Calculations on monoclinic Na₂MgSnTe₄ in #5 with r2SCAN+rVV10 yield a bulk elastic modulus of 17 GPa.

Calculations on orthorhombic CaPb₃Se₄ in #65 with r2SCAN+rVV10 yield a bulk elastic modulus of 54 GPa.

With r2SCAN+rVV10, we obtain for Y2RuCd in P4/mmm a bulk elastic modulus of 80 GPa.

With r²SCAN, we obtain for orthorhombic Co₇Ni₃ in #38 a bulk elastic modulus of 217 GPa.

Calculations on hexagonal PtAg in #187 with r2SCAN+rVV10 yield a bulk elastic modulus of 193 GPa.

Calculations on tetragonal TbNi₂Si₂ in #139 with r²SCAN yield a bulk elastic modulus of 147 GPa.

Calculations on tetragonal Zr₂SbO₂ in #139 with r²SCAN yield a bulk elastic modulus of 153 GPa.

Calculations on cubic Ba₂ZnMoO₆ in #225 with r2SCAN+rVV10 yield a bulk elastic modulus of 147 GPa.